crystal, space group, system, theory, remark, result
PoI4, P-1, -, HSE06+D3(BJ), -, calculated max. energy gap near EF 2.322 eV; calculated highest occupied to lowest unoccupied eigenvalue gap 2.322 eV
Ta2W2MoRu5, P2/m, "V_Ta[0] defect, 30-atom supercell, elemental reference states", HSE06 hybrid DFT, doubtful: it includes the strain energy of another functional's geometry, formation energy E_f 2.36 eV
Y2Zn2Al, P4/mbm, "(100)-oriented surface, 10.4 Å thin film", HSE12, doubtful: it includes the strain energy of another functional's geometry, γ_surf 1.25 J m⁻²
In3GaAl2N6, C2, "(100) surface, 9.9 Å film", HSEsol, -, calculated VBM–CBM gap 1.88 eV
Ag2AlTe3, Cc, "(010)-oriented surface, 6.6 Å thin film", r2SCAN+SOC, doubtful: it includes the strain energy of another functional's geometry, γ_surf 0.36 J m⁻²
Mn9Si2Ge, P-3m1, -, HSE06 hybrid DFT, -, net magnetic moment μ 3.22 μB per atom
Y2CdMgAs2O2, P-4m2, -, r2SCAN+D3(BJ)-ATM, -, average volume per atom 18.4 Å³ per atom
CrIr3, Pm-3m, -, DFT (PBEsol), -, bulk elastic modulus 348 GPa
TiIr4Al5, P4/mmm, -, DFT (PBEsol), -, formation energy -0.83 eV/atom
FeNiGa2, P4/mmm, -, r2SCAN+rVV10, -, average DOS within approximately ±0.4 eV of the Fermi level 0.456 states/eV per atom
V2FePt3, Cmmm, -, DFT (PBEsol), not the ground state, longitudinal acoustic velocity (polycrystalline average) 5.300 km/s; shear sound speed (polycrystalline) 3.030 km/s; Debye characteristic temperature from elastic data 420.5 K
Hf6Sb2As, -, "(10-10) film, about 13 Å thick (on the ordered crystal's own axes), with Nb for the outermost Hf", MGGAC, -, average DOS within approximately ±0.2 eV of the Fermi level 0.652 states/eV per atom
YAl, Pm-3m, -, r2SCAN-L, -, average volume per atom 23.0 Å³ per atom
Bi4Si3O12, I-43d, "Li_Bi defect, substitution level 1/8", r2SCAN meta-GGA, -, "cell parameter a 10.25 Å; doped-site bond distance d_avg, averaged over the 3 nearest neighbours 2.027 Å; relative change in volume per atom -1.801 %"
YTaAl, P4/nmm, "(100)-oriented surface, 10.1 Å thin film", r2SCAN meta-GGA, -, average DOS within approximately ±0.2 eV of the Fermi level 0.980 states/eV per atom
WMoSe2Te2, C2/m, -, SevenNet-l3i5+D3(BJ) (machine-learned potential), -, bulk elastic modulus 53 GPa